Calculated properties

At the PBEsol level, AlInPt in F-43m (+2.4% biaxial strain in the (001) plane) shows a softest optical mode frequency at q = 0 (negative if unstable) of 153.4 cm⁻¹.